HISS gives an O-back-bonded Si dangling bond (two Si neighbours plus one O) near SiO2 on Si(001), model 3 (0.7 Å into the Si from interface 2, total charge -1, reaction: Si-H + H in a bond of the channel → bare Si + H2) (remark: one path at one site in one model; the bonds that change differ from those named; more than one step, with one saddle converged; the same calculation in HSE06 missed its lab check) a forward reaction barrier of 1.22 eV.